crystal & symmetry & system & method & remark & result \\
\hline
Pca2_1 ZrO₂ (001) slab in vacuum (4 cation layers) & - & P ∥ c, 2 H₂O(ads) per face and 1 H⁺ transferred (+ face → − face) per 27 Å² cell & r2SCAN+rVV10 & not checked against measurements & interlayer spacing between cation layers 1 and 2 (numbered from the positively polarized surface) 2.536 Å; interlayer spacing between cation layers 2 and 3 (numbered from the positively polarized surface) 2.538 Å; interlayer spacing between cation layers 3 and 4 (numbered from the positively polarized surface) 2.527 Å \\
gaseous Hf(MeCp)2(OMe) & - & name: methoxobis(methylcyclopentadienyl)hafnium & r2SCAN-D4//ωB97X-D3(BJ) & not checked against measurements; more diffuse functions might bind the anion more & EA (adiabatic) 0.10 eV; vertical detachment energy (VDE) of the anion 0.21 eV \\
second transition state in the aqueous oxidation of the Si-Si bond of SiH2(OH)-SiH2F (a cluster model of silicon) by peracetic acid & - & 3 further explicit waters, etchant at 1 mol/L, multistep oxidation; at this point: Si-O forms, Si-Si breaks and O-O breaks & B3LYP-D4/C-PCM & - & length of the Si–Si bond to the leaving group 2.438 Å; magnitude of the imaginary vibrational frequency 470 1/cm; r(Si–O, forming) 2.407 Å; attack angle relative to the bond to the leaving group 44 ° \\
pair of neutral Rb and W atoms in vacuum & - & head-on impact, CM-frame energies, lowest electronic state obtained & scalar-relativistic Hartree-Fock & not checked against measurements; lacks spin-orbit coupling, which matters here & internuclear separation at closest approach for E = 1 eV 2.704 Å; internuclear separation at closest approach for E = 3 eV 2.283 Å; internuclear separation at closest approach for E = 10 eV 1.854 Å; internuclear separation at closest approach for E = 30 eV 1.531 Å; internuclear separation at closest approach for E = 100 eV 1.207 Å \\
Cu at the [0001] Σ13 (314̄0) symmetric tilt grain boundary in hcp Ru & - & solute swapped for a Ru atom 0.6 Å from the plane of the boundary, one per 0.83 nm² of boundary area & r²SCAN & this method missed its lab check & solute segregation energy, referenced to a substitutional site in bulk Ru (negative values favour segregation) -0.72 eV \\
the reaction SiCl2CH3* → SiClCH3* + Cl* on Si-terminated PtSi(011) (axes b < a < c) & - & - & optB88-vdW//rev-vdW-DF2 & the same calculation in rev-vdW-DF2 missed its lab check & barrier height from the adsorbed reactant to the transition state 0.46 eV \\
formation of SiH₃(CH₂CH₃) and Si(OH)₄ from H₂O and Si(OH)₃(CH₂CH₂SiH₃) in aqueous solution & - & undissociated solutes at 1 mol L⁻¹ in pure water, no explicit solvent molecules & ωB97M-V/C-PCM//B3LYP-D4 & checked against only a few measurements & Gibbs free energy of reaction at 25 °C -114.7 kJ/mol \\
β-silicon nitride & P6₃/m & phosphorus substituting for nitrogen, charge +1, spin 1/2, on the N site with 3 Si at a mean 1.73 Å, about C3h symmetry, nucleus: Si with 4 N at 1.73 to 1.76 Å, 3.38 Å from the atom with the most spin, mean of 6 alike & PBEsol on HSE06 geometries & this charge is never the stable one & net unpaired spin inside the atomic Voronoi polyhedron 0.002 electrons \\